## proustite silver thioarsenite, -1.2% biaxial strain in the (0001) plane
TPSS results
hole conductivity effective mass (directional harmonic mean): 0.557 m₀